Calculations on Al on B's site next to B on N's site in h-BN (P63/mmc) (at the measured lattice, charge +1, spin 1/2, about Cs symmetry, nucleus: B with 2 B at 1.59 to 1.60 Å, part of the defect and with the most spin) with HSE (remark: in a test radical the isotropic part was over 25% off the all-electron value) yield an isotropic ¹¹B hyperfine coupling a of 195 MHz and an axial ¹¹B hyperfine coupling b (A∥ = a + 2b) of 28.7 MHz.
Calculations on a complex of a boron-for-silicon substitution and a magnesium-for-silicon substitution in 4H-SiC (P6₃mc, no. 186) (4H polytype, charge -1, spin 1, on the quasi-cubic site of Si and the quasi-cubic site of Si, about C1 symmetry, nucleus: B with 4 C at 1.67 to 1.78 Å, part of the defect, 1.67 Å from the atom with the most spin) with PBEsol on HSE06 geometries (remark: the ground state is unsure) yield an isotropic ¹¹B hyperfine coupling a of -6.99 MHz, an axial ¹¹B hyperfine coupling b (A∥ = a + 2b) of 0.79 MHz and a net spin on the atom (in its Voronoi cell) of 0.011 electrons.
With r²SCAN on HSE06 geometries, we obtain for a complex of a boron-for-gallium substitution and a manganese-for-gallium substitution in wurtzite GaN (P6₃mc, no. 186) (charge -1, spin 5/2, about C1 symmetry, nucleus: B with 4 N at 1.58 to 1.70 Å, part of the defect, 3.13 Å from the atom with the most spin) (remark: in a test radical the isotropic part was over 25% off the all-electron value) an isotropic ¹¹B hyperfine coupling a of 2.36 MHz and an axial ¹¹B hyperfine coupling b (A∥ = a + 2b) of 0.80 MHz.
With PBEsol on HSE06 geometries, we obtain for a complex of a substitutional boron dopant and a substitutional silicon dopant in C (Fd3̄m, no. 227) (charge 0, spin 1/2, about C3v symmetry, nucleus: B with 3 C at 1.54 Å and 1 Si at 1.83 Å, part of the defect and with the most spin) an isotropic ¹¹B hyperfine coupling a of 16.9 MHz, an axial ¹¹B hyperfine coupling b (A∥ = a + 2b) of 23.5 MHz, a quadrupole coupling eQVzz/h of ¹¹B of 1.34 MHz and a net spin on the atom (in its Voronoi cell) of 0.258 electrons.
Calculations on B on Si's site next to interstitial Na in α-quartz SiO2 (P3221) (charge -1, spin 1/2, about C1 symmetry, nucleus: B with 4 O at 1.44 to 1.51 Å, part of the defect, 5.3 Å from the atom with the most spin) with r²SCAN on HSE06 geometries (remark: this charge is never the stable one; in a test radical the isotropic part was over 25% off the all-electron value) yield an isotropic ¹¹B hyperfine coupling a of 0.10 MHz and an axial ¹¹B hyperfine coupling b (A∥ = a + 2b) of 0.14 MHz.